compound & space group & theory & result \\
\hline
CrPdF6 & P-1 & Boltzmann equation in the hybrid HSE06 & κC/(κP + κC) at 300 K (phonon BTE, HSE06) 3.54 %; mean relative phonon linewidth at 300 K (HSE06) 2.4 % \\
LiNaKAs & R3m & r²SCAN & theoretical density 2.30 g cm⁻³; decomposition energy ΔEd (compound minus competing phases) 55 meV atom⁻¹; cohesive energy 2.16 eV/atom \\
CuB3SeS3 & C2/m & r²SCAN & formation enthalpy -0.31 eV/atom \\
HgTe6 & C2/c & HSE06 & calculated bandgap energy 0.65 eV \\